{"compound": "Zr(C2H4)I3* splitting into ZrI3* and C2H4* on the (110) facet of D0₂₃-ZrAl3, Al-terminated", "method": "harmonic transition-state theory on optB88-vdW//rev-vdW-DF2", "remark": "the same calculation in rev-vdW-DF2 missed its lab check on barriers; no saddle was found on the path", "log10 of the forward rate constant in s⁻¹ (200 °C)": 8.0, "log10 of the forward rate constant in s⁻¹ (300 °C)": 9.1, "log10 of the forward rate constant in s⁻¹ (400 °C)": 9.8, "log10 of the backward rate constant in s⁻¹ (300 °C, per site at unit coverages)": 11.1}